DFT results

- the reaction MoH2Cp2* → MoHCp2* + H* on Mo(110) precovered with 4.6 H per nm², 1.75 nm² cell: RPBE//rev-vdW-DF2 activation barrier from the adsorbed reactant 0.38 eV, energy of the transition state relative to the gas-phase reactant -1.87 eV
- elementary step COOH* + * → CO* + OH* on Al-terminated RuAl(100): optB88-vdW//rev-vdW-DF2 (remark: the same calculation in rev-vdW-DF2 missed its lab check) activation barrier from the adsorbed reactant 0.56 eV
- the reaction SiHOCH3* → SiOCH3* + H* on Si-terminated NbSi2(10-12): RPBE//rev-vdW-DF2 (remark: the surface itself rearranges) activation barrier from the adsorbed reactant 0.01 eV
- the reaction Al(N(CH3)2)Cl* → Al(N(CH3)2)* + Cl* on Al-terminated Al3Ta(110): optB88-vdW//rev-vdW-DF2 (remark: the same calculation in rev-vdW-DF2 missed its lab check; the top lies below the separated reactants or products) activation barrier from the adsorbed reactant 0.71 eV
- CCCC(ads) → CCC(ads) + C(ads) on θ-CuAl2(001) with Al termination: optB88-vdW//rev-vdW-DF2 (remark: the same calculation in rev-vdW-DF2 missed its lab check; a much lower path may exist) activation barrier from the adsorbed reactant 1.32 eV
- elementary step Si3H8* + * → SiH3SiH2* + SiH3* on Si-terminated NiSi2(111): optB88-vdW//rev-vdW-DF2 (remark: the same calculation in rev-vdW-DF2 missed its lab check) activation barrier from the adsorbed reactant 0.94 eV, energy of the transition state relative to the gas-phase reactant 0.30 eV
- formation of CH2CCHC* and adsorbed atomic carbon from CH2C(C)CHC* on ruthenium (0001) precovered with O at an areal density of 9.8 at./nm², 1.02 nm² surface supercell: r2SCAN+rVV10//rev-vdW-DF2 (remark: the same calculation in rev-vdW-DF2 missed its lab check on clean surfaces' barriers; the layer rearranges into a higher form than its reference, and a lower one may exist; the barrier may be too high, as the path starts above the reactants' lowest state) activation barrier from the adsorbed reactant 2.08 eV, reverse activation barrier from the separately adsorbed products 1.12 eV
- decomposition CH3N* → CH2N* + H* over Si-terminated IrSi(011), indexed with b < a < c: RPBE//rev-vdW-DF2 activation barrier from the adsorbed reactant 0.40 eV
- bond scission of adsorbed CH2C(C)O that gives CHC(C)O* and H* on rhodium (211): rev-vdW-DF2 (remark: this method missed its lab check) activation barrier from the adsorbed reactant 0.78 eV
- the reaction Zn(Me-amd)* → Zn* + Me-amd* on Cu(111), Me-amd: N,N'-dimethylacetamidinate: RPBE//rev-vdW-DF2 (remark: the saddle has no imaginary mode on a rigid slab) activation barrier from the adsorbed reactant 0.39 eV
- the reaction Sc(CH3NCH2)(N(CH3)2)2* → Sc(N(CH3)2)2* + CH3NCH2* on Al/Sc-terminated Al3Sc(111): r2SCAN+rVV10//rev-vdW-DF2 (remark: the same calculation in rev-vdW-DF2 missed its lab check) activation barrier from the adsorbed reactant 0.44 eV
- Cl loss from cyclo[CH(SiCl3)CHCHCHCH]* to the surface, giving cyclo[CH(SiCl2)CHCHCHCH]* + Cl*, on Ni/Si-terminated NiSi(111): RPBE//rev-vdW-DF2 activation barrier from the adsorbed reactant 1.30 eV, energy of the transition state relative to the gas-phase reactant 0.74 eV